First-principles data

When the Ti-doped Σ5 (001) twist grain boundary of bcc Mo (substituted for Mo, areal solute concentration 1.01 atoms/nm²) is calculated with r²SCAN (remark: the solute's site lies off the boundary plane), the shortest Ti-Mo contact is 2.70 Å, the Ti solute Bader net charge is 1.23 e and the grain boundary expansion relative to the clean boundary, measured along the boundary normal is 0.01 Å.

When one Ti atom on a free-standing 1H-MoS2 sheet with an O impurity on one S site of the upper surface (at the transition state for crossing the sheet) is calculated with r2SCAN+rVV10, the closest Ti–Mo distance is 2.44 Å and the deformation energy of the sheet is 7.51 eV.